compound	system	method	total dipole moment [D]
gaseous SiH(NSi2H6)	name: (disilylamido)hydridosilicon	ωB97M-V without VV10//ωB97X-D3(BJ)	0.51